{"formula": "Al7GaN8", "sg": "#8", "case": "Ir dopant on an Al site (Ir_{Al}), at the 4b lattice site of an ordered alloy, with 4 nitrogen neighbours averaging 1.89 Å from the site, grown to favour this defect most, with iridium at a chemical potential of -0.98 eV and aluminum at -2.23 eV, taking the pure elements as zero", "xc": "r²SCAN with HSE06 band edges", "remark": "not checked against measurements", "defect formation energy of the +2 charge state for E_F at the valence band edge [eV]": 2.59, "defect formation energy of the +1 charge state for E_F at the valence band edge [eV]": 4.20, "defect formation energy of the 0 charge state for E_F at the valence band edge [eV]": 6.54, "defect formation energy of the -1 charge state for E_F at the valence band edge [eV]": 9.83, "defect formation energy of the -2 charge state for E_F at the valence band edge [eV]": 14.24, "midgap formation energy [eV]": 6.54}
{"formula": "Si2CN4", "sg": "#41", "case": "Cd dopant on a Si site (Cd_{Si}), Δμ_Cd = -0.08 eV, Δμ_Si = -2.98 eV, relative to the elemental phases", "xc": "r²SCAN with HSE06 band edges + a polaron self-interaction correction", "remark": "the host itself is unstable; the chemical potentials are unsure; not converged with the cell's size; not checked against measurements", "defect formation energy of the -1 charge state for E_F at the valence band edge [eV]": 5.73}
{"formula": "Ge", "case": "cerium substitutional, μ_Ce = 0 eV and μ_Ge = 0 eV, referenced to the elements", "xc": "r²SCAN with HSE06 band edges", "remark": "an unsure finite-size correction; not converged with the cell's size; not checked against measurements", "defect formation energy of the +2 charge state for E_F at the valence band edge [eV]": 2.22, "defect formation energy of the +1 charge state for E_F at the valence band edge [eV]": 1.45, "defect formation energy of the 0 charge state for E_F at the valence band edge [eV]": 1.66, "defect formation energy of the -1 charge state for E_F at the valence band edge [eV]": 1.79, "defect formation energy of the -2 charge state for E_F at the valence band edge [eV]": 2.88, "midgap formation energy [eV]": 1.41}
{"formula": "ceria (CeO2)", "sg": "Fm-3m", "case": "interstitial B, with chemical potentials relative to the elements of 0 eV for B", "xc": "r²SCAN with HSE06 band edges", "remark": "a lower state may be missing; not checked against measurements", "defect formation energy of the +3 charge state for E_F at the valence band edge [eV]": -7.51, "midgap formation energy [eV]": -2.07}
{"formula": "YAG (Al5Y3O12)", "case": "Pd interstitial defect (Pd_{i}), optimal growth conditions for doping, Pd at 0 eV on a chemical-potential scale where the pure element is 0", "xc": "r²SCAN with HSE06 band edges", "remark": "a lower state may be missing; not checked against measurements", "defect formation energy of the +2 charge state for E_F at the valence band edge [eV]": 0.25, "defect formation energy of the +1 charge state for E_F at the valence band edge [eV]": 2.93, "defect formation energy of the 0 charge state for E_F at the valence band edge [eV]": 6.30, "midgap formation energy [eV]": 6.05}
{"formula": "Ge4SeS3", "sg": "#2", "case": "Cu dopant on a Ge site (Cu_{Ge}), ordered alloy, 2i, first shell of 2 S plus 1 Se averaging 2.48 Å, optimal growth conditions for this defect, elemental-referenced chemical potentials -0.37 eV for Cu and 0 eV for Ge", "xc": "r²SCAN+rVV10 with HSE06 band edges", "remark": "not checked against measurements", "defect formation energy of the 0 charge state for E_F at the valence band edge [eV]": 1.03, "defect formation energy of the -1 charge state for E_F at the valence band edge [eV]": 1.28, "defect formation energy of the -2 charge state for E_F at the valence band edge [eV]": 3.17, "defect formation energy of the -3 charge state for E_F at the valence band edge [eV]": 4.25, "midgap formation energy [eV]": 0.47}
{"formula": "GaAl3P4", "sg": "P-43m", "case": "interstitial W, an ordered alloy, in the growth that favours it most, with chemical potentials relative to the elements of 0 eV for W", "xc": "r²SCAN with HSE06 band edges", "remark": "a lower state may be missing; not checked against measurements", "defect formation energy of the +2 charge state for E_F at the valence band edge [eV]": 2.32, "defect formation energy of the +1 charge state for E_F at the valence band edge [eV]": 2.99, "defect formation energy of the 0 charge state for E_F at the valence band edge [eV]": 4.26, "midgap formation energy [eV]": 4.14}
{"formula": "zinc-blende ZnS", "sg": "#216", "case": "H dopant on a S site (H_{S}), growth conditions chosen to minimise the dopant's formation energy, chemical potentials of -0.71 eV (H) and -1.97 eV (S) referenced to the elements", "xc": "r²SCAN with HSE06 band edges", "remark": "an unsure finite-size correction; not checked against measurements", "defect formation energy of the -3 charge state for E_F at the valence band edge [eV]": 12.86}
{"formula": "zinc-blende CdS", "sg": "F-43m", "case": "Sc on Cd's site, in the growth that favours it most, with chemical potentials relative to the elements of -3.16 eV for Sc and 0 eV for Cd", "xc": "r²SCAN with HSE06 band edges", "remark": "not checked against measurements", "defect formation energy of the +1 charge state for E_F at the valence band edge [eV]": -1.07, "midgap formation energy [eV]": -0.02}
{"formula": "rhombohedral Bi2Se3", "case": "Re dopant on a Bi site (Re_{Bi}), Δμ_Re = 0 eV, Δμ_Bi = 0 eV, relative to the elemental phases", "xc": "r²SCAN+rVV10 with HSE06 band edges", "remark": "not checked against measurements", "defect formation energy of the +2 charge state for E_F at the valence band edge [eV]": 1.26, "defect formation energy of the +1 charge state for E_F at the valence band edge [eV]": 1.27, "midgap formation energy [eV]": 1.67}
{"formula": "Dy2O3", "sg": "Ia-3", "case": "interstitial B, with the pure elements as reservoirs", "xc": "HSE06", "remark": "a lower state may be missing; the guest's 4f shell is frozen; not checked against measurements", "defect formation energy of the -2 charge state for E_F at the valence band edge [eV]": 13.64, "defect formation energy of the -3 charge state for E_F at the valence band edge [eV]": 19.08}
{"formula": "Zn4SeS3", "sg": "#215", "case": "Au interstitial defect (Au_{i}), atomically ordered alloy, growth limit most favourable to defect formation, gold chemical potential of 0 eV measured from the element", "xc": "r²SCAN with HSE06 band edges", "remark": "a lower state may be missing; not checked against measurements", "defect formation energy of the +2 charge state for E_F at the valence band edge [eV]": 1.56, "defect formation energy of the +1 charge state for E_F at the valence band edge [eV]": 0.88, "defect formation energy of the -1 charge state for E_F at the valence band edge [eV]": 6.16, "midgap formation energy [eV]": 2.40}
{"formula": "GeAsSe", "sg": "#52", "case": "B interstitial defect (B_{i}), Δμ_i = 0 for all elements, relative to the elemental phases", "xc": "HSE06", "remark": "a lower state may be missing; not checked against measurements", "defect formation energy of the +3 charge state for E_F at the valence band edge [eV]": 0.65, "defect formation energy of the 0 charge state for E_F at the valence band edge [eV]": 2.19, "defect formation energy of the -1 charge state for E_F at the valence band edge [eV]": 3.62, "defect formation energy of the -3 charge state for E_F at the valence band edge [eV]": 7.65}
{"formula": "rhombohedral Sb2Te3", "sg": "#166", "case": "Pb dopant on a Sb site (Pb_{Sb}), growth conditions chosen to minimise the dopant's formation energy, chemical potentials of -0.97 eV (Pb) and -0.33 eV (Sb) referenced to the elements", "xc": "r²SCAN+rVV10 with HSE06 band edges", "remark": "an unsure finite-size correction; not checked against measurements", "defect formation energy of the -1 charge state for E_F at the valence band edge [eV]": 0.11, "midgap formation energy [eV]": -0.10}
{"formula": "normal spinel Al2MgO4", "case": "Be dopant on a Mg site (Be_{Mg}), growth conditions chosen to minimise the dopant's formation energy, chemical potentials of -0.36 eV (Be) and -0.42 eV (Mg) referenced to the elements", "xc": "r²SCAN with HSE06 band edges + a polaron self-interaction correction", "remark": "not checked against measurements", "defect formation energy of the +1 charge state for E_F at the valence band edge [eV]": -0.49}
{"formula": "ferroelectric TaLiO3", "case": "Sc dopant on a Ta site (Sc_{Ta}), growth conditions chosen to minimise the dopant's formation energy, chemical potentials of -8.01 eV (Sc) and -8.51 eV (Ta) referenced to the elements", "xc": "r²SCAN with HSE06 band edges", "remark": "not checked against measurements", "defect formation energy of the +2 charge state for E_F at the valence band edge [eV]": 1.42, "defect formation energy of the +1 charge state for E_F at the valence band edge [eV]": 2.45, "defect formation energy of the -2 charge state for E_F at the valence band edge [eV]": 6.11, "midgap formation energy [eV]": 0.67}
{"formula": "wurtzite BeO", "case": "Sr dopant on a Be site (Sr_{Be}), growth conditions chosen to minimise the dopant's formation energy, chemical potentials of -0.1 eV (Sr) and -0.05 eV (Be) referenced to the elements", "xc": "r²SCAN with HSE06 band edges", "remark": "not converged with the cell's size; not checked against measurements", "defect formation energy of the 0 charge state for E_F at the valence band edge [eV]": 5.72, "defect formation energy of the -1 charge state for E_F at the valence band edge [eV]": 15.07, "defect formation energy of the -2 charge state for E_F at the valence band edge [eV]": 23.82, "midgap formation energy [eV]": 5.72}
{"formula": "cubic GaP", "case": "Au interstitial defect (Au_{i}), optimal growth conditions for doping, Au at 0 eV on a chemical-potential scale where the pure element is 0", "xc": "r²SCAN with HSE06 band edges", "remark": "a lower state may be missing; not checked against measurements", "defect formation energy of the +1 charge state for E_F at the valence band edge [eV]": 2.04, "defect formation energy of the 0 charge state for E_F at the valence band edge [eV]": 3.51, "defect formation energy of the -1 charge state for E_F at the valence band edge [eV]": 5.01, "midgap formation energy [eV]": 3.17}
{"formula": "Zn3MgSe4", "sg": "#215", "case": "Si interstitial defect (Si_{i}), atomically ordered alloy, growth limit most favourable to defect formation, silicon chemical potential of 0 eV measured from the element", "xc": "r²SCAN with HSE06 band edges", "remark": "a lower state may be missing; not checked against measurements", "defect formation energy of the +2 charge state for E_F at the valence band edge [eV]": 0.86, "defect formation energy of the +1 charge state for E_F at the valence band edge [eV]": 2.23, "defect formation energy of the 0 charge state for E_F at the valence band edge [eV]": 3.85, "defect formation energy of the -1 charge state for E_F at the valence band edge [eV]": 6.46, "defect formation energy of the -2 charge state for E_F at the valence band edge [eV]": 9.34, "midgap formation energy [eV]": 3.50}
{"formula": "TiZrPb2O6", "sg": "#160", "case": "Mn dopant on a Ti site (Mn_{Ti}), growth conditions chosen to minimise the dopant's formation energy, chemical potentials of -2.02 eV (Mn) and -5.74 eV (Ti) referenced to the elements", "xc": "r²SCAN with HSE06 band edges", "remark": "a lower state may be missing; not checked against measurements", "defect formation energy of the +3 charge state for E_F at the valence band edge [eV]": 0.35}
{"formula": "quartz-type GeO2", "case": "Pb dopant on a Ge site (Pb_{Ge}), growth conditions chosen to minimise the dopant's formation energy, chemical potentials of -1.85 eV (Pb) and -3.08 eV (Ge) referenced to the elements", "xc": "r²SCAN with HSE06 band edges + a polaron self-interaction correction", "remark": "not converged with the cell's size; not checked against measurements", "defect formation energy of the +1 charge state for E_F at the valence band edge [eV]": 1.24}
{"formula": "stibnite Sb2S3", "case": "Mo dopant on a Sb site (Mo_{Sb}), at the 4c position, 5 × S at ⟨d⟩ = 2.70 Å, Δμ = 0 for every species exchanged, relative to its elemental phase", "xc": "HSE06", "remark": "a hybrid suits this metal reservoir poorly; not checked against measurements", "defect formation energy of the -2 charge state for E_F at the valence band edge [eV]": 2.57}
{"formula": "rhombohedral TiBaO3", "case": "Ir dopant on a Ti site (Ir_{Ti}), growth conditions chosen to minimise the dopant's formation energy, chemical potentials of 0 eV (Ir) and -7.78 eV (Ti) referenced to the elements", "xc": "r²SCAN with HSE06 band edges", "remark": "not checked against measurements", "defect formation energy of the +4 charge state for E_F at the valence band edge [eV]": -4.60, "defect formation energy of the +3 charge state for E_F at the valence band edge [eV]": -4.13, "defect formation energy of the +2 charge state for E_F at the valence band edge [eV]": -3.36, "defect formation energy of the +1 charge state for E_F at the valence band edge [eV]": -1.61, "defect formation energy of the 0 charge state for E_F at the valence band edge [eV]": 0.32, "defect formation energy of the -1 charge state for E_F at the valence band edge [eV]": 2.26}
{"formula": "ZrHfO4", "sg": "#2", "case": "Pd dopant on a Hf site (Pd_{Hf}), ordered compound, μ_i set to the pure elements", "xc": "HSE06", "remark": "a hybrid suits this metal reservoir poorly; not checked against measurements", "defect formation energy of the -4 charge state for E_F at the valence band edge [eV]": 25.26}